DFT results

r²SCAN+D3(BJ) predicts that Hf3S5Te (P31m, #157) has a lattice constant a of 6.364 Å, a lattice constant c of 6.220 Å, a density of 6.268 g/cm³ and a mean distance to the nearest neighbour of 2.564 Å.

DFT (LDA) predicts that ordered Mg0.5Cd0.25Hg0.25Se (I-42m, #121) has a bulk modulus of 54 GPa.

OFR2 gives InPd2AgAu (R3m, #160) (fixed AuAgCu2In cell) a density of states within about 0.2 eV of the Fermi level of 0.370 states/eV per atom.

DFT-r2SCAN gives Mn2Cr (Fd-3m, #227) a density of 8.151 g/cm³, a mean distance to the nearest neighbour of 2.398 Å, a lattice constant a of 6.414 Å and a mean distance from the Cr site to its 16 nearest neighbours of 2.689 Å.

SCAN gives ordered Si0.5Ge0.4Sn0.1 (Imm2, #44) a calculated smallest direct gap of 0.235 eV.

PET-OMat-S (machine-learned potential) predicts that Rh5MgAl4 (P4/mmm) has a volume of 13.8 Å³/atom.

HSE06@PBE predicts that AlInZn4O7 (P6_3/mmc, #194) (under uniaxial strain of -2.4% in the [1-100] direction, other dimensions fixed) has a calculated band gap of 3.12 eV.

DFT (LDA) gives WY6S12 (R-3, #148) a hole mass (harmonic mean over directions) of 0.571 m_e.

DFT-HSE06 gives zircon-type YbAsO4 (uniaxial strain ε = +3% along [001]) (remark: 4f levels left out) a calculated band gap of 5.81 eV.

DFT-r2SCAN predicts that Bi5Hf3In (P6/mmm, #191) has a volume of 31.5 Å³/atom.

DFT-PBEsol predicts that ordered In0.75Al0.25P0.5Sb0.5 (Amm2, #38) has an energy of formation of -0.12 eV/atom.

DFT-HSE06 predicts that PtSrO3 (P6_322, #182) (fixed CaPtO3 cell) has a calculated band gap of 3.99 eV.

LDA (VWN) gives CuPt5P (P4/mmm, #123) a density of states within about 0.2 eV of the Fermi level of 0.790 states/eV per atom.

mBEEF gives HgAgRbSe2 (I-4m2, #119) a mean electron mass of 0.15 m_e.

WC gives rock-salt BaO (strained +3% in shear between [001] and [110]) (remark: doubtful) a hole mass (harmonic mean over directions) of 0.998 m_e.

WC predicts that PbPt2Sc (Cmcm, #63) has a density of states within about 0.2 eV of the Fermi level of 0.480 states/eV per atom.